{"formula": "tetragonal intermetallic CoGa3", "sg": "P4_2/mnm", "case": "holes", "xc": "r²SCAN+SOC", "remark": "The undoped crystal's own electrons and holes change the coefficient by 10 μV/K or more up to 10²¹ per cm³ at 300 K, up to 10²¹ at 600 K and up to 10²¹ at 900 K, and the second set's often at heavier doping and lower temperature too. Those values, of which some even have their sign reversed, hang on the overlap, and on giving electrons and holes the same relaxation time", "absolute Seebeck coefficient S(T = 900 K) at doping level N = 1e+18 cm⁻³ [uV/K]": -31, "absolute Seebeck coefficient S(T = 900 K) at doping level N = 1e+19 cm⁻³ [uV/K]": -31, "absolute Seebeck coefficient S(T = 900 K) at doping level N = 1e+20 cm⁻³ [uV/K]": -31, "absolute Seebeck coefficient S(T = 900 K) at doping level N = 1e+21 cm⁻³ [uV/K]": -33}
{"formula": "cubic ordered In0.25Al0.75P", "sg": "P-43m", "case": "electrons as charge carriers", "xc": "r²SCAN+SOC", "absolute Seebeck coefficient S(T = 900 K) at doping level N = 1e+18 cm⁻³ [uV/K]": -660, "absolute Seebeck coefficient S(T = 900 K) at doping level N = 1e+19 cm⁻³ [uV/K]": -462, "absolute Seebeck coefficient S(T = 900 K) at doping level N = 1e+20 cm⁻³ [uV/K]": -269, "absolute Seebeck coefficient S(T = 900 K) at doping level N = 1e+21 cm⁻³ [uV/K]": -108}
{"formula": "orthorhombic intermetallic Ca2MgBi2", "sg": "Cmc2_1", "case": "electrons as charge carriers", "xc": "r²SCAN+SOC", "remark": "The undoped crystal's own electrons and holes change the coefficient by 10 μV/K or more up to 10¹⁸ per cm³ at 300 K, up to 10¹⁹ at 600 K and up to 10¹⁹ at 900 K, and the second set's often at heavier doping and lower temperature too. Those values hang on the gap, and on giving electrons and holes the same relaxation time. r2SCAN usually makes a gap too narrow. HSE06 gives these bands a gap of 0.20 eV", "absolute Seebeck coefficient S(T = 900 K) at doping level N = 1e+18 cm⁻³ [uV/K]": -31, "absolute Seebeck coefficient S(T = 900 K) at doping level N = 1e+19 cm⁻³ [uV/K]": -117, "absolute Seebeck coefficient S(T = 900 K) at doping level N = 1e+20 cm⁻³ [uV/K]": -154}
{"formula": "BPSe4", "sg": "I-4", "case": "electrons", "xc": "HSE06+SOC", "absolute Seebeck coefficient S(T = 900 K) at doping level N = 1e+18 cm⁻³ [uV/K]": -631, "absolute Seebeck coefficient S(T = 900 K) at doping level N = 1e+19 cm⁻³ [uV/K]": -433, "absolute Seebeck coefficient S(T = 900 K) at doping level N = 1e+20 cm⁻³ [uV/K]": -239, "absolute Seebeck coefficient S(T = 900 K) at doping level N = 1e+21 cm⁻³ [uV/K]": -79}
{"formula": "cubic Li3Ag2Ge3 (lithium silver germanide)", "sg": "Pn-3m", "case": "holes", "xc": "HSE06+SOC", "absolute Seebeck coefficient S(T = 900 K) at doping level N = 1e+18 cm⁻³ [uV/K]": -17, "absolute Seebeck coefficient S(T = 900 K) at doping level N = 1e+19 cm⁻³ [uV/K]": -17, "absolute Seebeck coefficient S(T = 900 K) at doping level N = 1e+20 cm⁻³ [uV/K]": -15, "absolute Seebeck coefficient S(T = 900 K) at doping level N = 1e+21 cm⁻³ [uV/K]": 8}
{"formula": "TiSnS3", "sg": "Pnma", "case": "electrons", "xc": "r²SCAN+SOC", "remark": "The undoped crystal's own electrons and holes change the coefficient by 10 μV/K or more up to 10¹⁹ per cm³ at 600 K and up to 10²⁰ at 900 K, and the second set's often at heavier doping and lower temperature too. Those values, of which some even have their sign reversed, hang on the gap, and on giving electrons and holes the same relaxation time. r2SCAN usually makes a gap too narrow. HSE06 gives these bands a gap of 0.82 eV", "absolute Seebeck coefficient S(T = 900 K) at doping level N = 1e+18 cm⁻³ [uV/K]": 44, "absolute Seebeck coefficient S(T = 900 K) at doping level N = 1e+19 cm⁻³ [uV/K]": -9, "absolute Seebeck coefficient S(T = 900 K) at doping level N = 1e+20 cm⁻³ [uV/K]": -273, "absolute Seebeck coefficient S(T = 900 K) at doping level N = 1e+21 cm⁻³ [uV/K]": -170}
{"formula": "rhombohedral aluminum carbide", "case": "holes", "xc": "HSE06+SOC", "absolute Seebeck coefficient S(T = 900 K) at doping level N = 1e+18 cm⁻³ [uV/K]": 767, "absolute Seebeck coefficient S(T = 900 K) at doping level N = 1e+19 cm⁻³ [uV/K]": 569, "absolute Seebeck coefficient S(T = 900 K) at doping level N = 1e+20 cm⁻³ [uV/K]": 371, "absolute Seebeck coefficient S(T = 900 K) at doping level N = 1e+21 cm⁻³ [uV/K]": 174}
{"formula": "rhombohedral titanium disulfide", "sg": "R-3m", "case": "electrons as charge carriers", "xc": "HSE06+SOC", "absolute Seebeck coefficient S(T = 900 K) at doping level N = 1e+18 cm⁻³ [uV/K]": 86, "absolute Seebeck coefficient S(T = 900 K) at doping level N = 1e+19 cm⁻³ [uV/K]": -305, "absolute Seebeck coefficient S(T = 900 K) at doping level N = 1e+20 cm⁻³ [uV/K]": -349, "absolute Seebeck coefficient S(T = 900 K) at doping level N = 1e+21 cm⁻³ [uV/K]": -170}
{"formula": "Mg2SeS", "sg": "I-42d", "case": "holes", "xc": "r²SCAN+SOC", "absolute Seebeck coefficient S(T = 900 K) at doping level N = 1e+18 cm⁻³ [uV/K]": 810, "absolute Seebeck coefficient S(T = 900 K) at doping level N = 1e+19 cm⁻³ [uV/K]": 612, "absolute Seebeck coefficient S(T = 900 K) at doping level N = 1e+20 cm⁻³ [uV/K]": 415, "absolute Seebeck coefficient S(T = 900 K) at doping level N = 1e+21 cm⁻³ [uV/K]": 222}
{"formula": "monoclinic PtCr2O8 (platinum chromium oxide)", "sg": "C2/m", "case": "electrons as charge carriers", "xc": "r²SCAN+SOC", "remark": "The undoped crystal's own electrons and holes change the coefficient by 10 μV/K or more up to 10¹⁹ per cm³ at 900 K, and the second set's often at heavier doping and lower temperature too. Those values hang on the gap, and on giving electrons and holes the same relaxation time. r2SCAN usually makes a gap too narrow. HSE06 gives these bands a gap of 2.12 eV", "absolute Seebeck coefficient S(T = 900 K) at doping level N = 1e+18 cm⁻³ [uV/K]": -361, "absolute Seebeck coefficient S(T = 900 K) at doping level N = 1e+19 cm⁻³ [uV/K]": -528, "absolute Seebeck coefficient S(T = 900 K) at doping level N = 1e+20 cm⁻³ [uV/K]": -351, "absolute Seebeck coefficient S(T = 900 K) at doping level N = 1e+21 cm⁻³ [uV/K]": -160}
{"formula": "orthorhombic strontium yttrium oxide", "sg": "Cmcm", "case": "electrons as charge carriers", "xc": "r²SCAN+SOC", "absolute Seebeck coefficient S(T = 900 K) at doping level N = 1e+18 cm⁻³ [uV/K]": -607, "absolute Seebeck coefficient S(T = 900 K) at doping level N = 1e+19 cm⁻³ [uV/K]": -409, "absolute Seebeck coefficient S(T = 900 K) at doping level N = 1e+20 cm⁻³ [uV/K]": -218, "absolute Seebeck coefficient S(T = 900 K) at doping level N = 1e+21 cm⁻³ [uV/K]": -72}
{"formula": "trigonal YCu2ScO4 (yttrium copper scandium oxide)", "sg": "P-3m1", "case": "holes", "xc": "r²SCAN+SOC", "absolute Seebeck coefficient S(T = 900 K) at doping level N = 1e+18 cm⁻³ [uV/K]": 884, "absolute Seebeck coefficient S(T = 900 K) at doping level N = 1e+19 cm⁻³ [uV/K]": 685, "absolute Seebeck coefficient S(T = 900 K) at doping level N = 1e+20 cm⁻³ [uV/K]": 487, "absolute Seebeck coefficient S(T = 900 K) at doping level N = 1e+21 cm⁻³ [uV/K]": 286}
{"formula": "half-Heusler SnCoTa", "sg": "F-43m", "case": "electrons as charge carriers", "xc": "r²SCAN+SOC", "remark": "The undoped crystal's own electrons and holes change the coefficient by 10 μV/K or more up to 10¹⁸ per cm³ at 900 K, and the second set's often at heavier doping and lower temperature too. Those values hang on the gap, and on giving electrons and holes the same relaxation time. HSE06 gives these bands a gap of 1.44 eV", "absolute Seebeck coefficient S(T = 900 K) at doping level N = 1e+18 cm⁻³ [uV/K]": -527, "absolute Seebeck coefficient S(T = 900 K) at doping level N = 1e+19 cm⁻³ [uV/K]": -557, "absolute Seebeck coefficient S(T = 900 K) at doping level N = 1e+20 cm⁻³ [uV/K]": -364, "absolute Seebeck coefficient S(T = 900 K) at doping level N = 1e+21 cm⁻³ [uV/K]": -181}
{"formula": "rhombohedral NaTlO2 (sodium thallium oxide)", "sg": "R-3m", "case": "holes", "xc": "HSE06+SOC", "absolute Seebeck coefficient S(T = 900 K) at doping level N = 1e+18 cm⁻³ [uV/K]": 899, "absolute Seebeck coefficient S(T = 900 K) at doping level N = 1e+19 cm⁻³ [uV/K]": 701, "absolute Seebeck coefficient S(T = 900 K) at doping level N = 1e+20 cm⁻³ [uV/K]": 503, "absolute Seebeck coefficient S(T = 900 K) at doping level N = 1e+21 cm⁻³ [uV/K]": 307}
{"formula": "trigonal Sr3SeS2", "sg": "P-3m1", "case": "holes", "xc": "HSE06+SOC", "absolute Seebeck coefficient S(T = 900 K) at doping level N = 1e+18 cm⁻³ [uV/K]": 672, "absolute Seebeck coefficient S(T = 900 K) at doping level N = 1e+19 cm⁻³ [uV/K]": 475, "absolute Seebeck coefficient S(T = 900 K) at doping level N = 1e+20 cm⁻³ [uV/K]": 284, "absolute Seebeck coefficient S(T = 900 K) at doping level N = 1e+21 cm⁻³ [uV/K]": 128}
{"formula": "rhombohedral silver arsenate", "sg": "R3c", "case": "holes", "xc": "r²SCAN+SOC", "remark": "The undoped crystal's own electrons and holes change the coefficient by 10 μV/K or more up to 10¹⁸ per cm³ at 300 K, up to 10²⁰ at 600 K and up to 10²⁰ at 900 K, and the second set's often at heavier doping and lower temperature too. Those values, of which some even have their sign reversed, hang on the gap, and on giving electrons and holes the same relaxation time. r2SCAN usually makes a gap too narrow. HSE06 gives these bands a gap of 1.40 eV", "absolute Seebeck coefficient S(T = 900 K) at doping level N = 1e+18 cm⁻³ [uV/K]": -198, "absolute Seebeck coefficient S(T = 900 K) at doping level N = 1e+19 cm⁻³ [uV/K]": -188, "absolute Seebeck coefficient S(T = 900 K) at doping level N = 1e+20 cm⁻³ [uV/K]": 74, "absolute Seebeck coefficient S(T = 900 K) at doping level N = 1e+21 cm⁻³ [uV/K]": 211}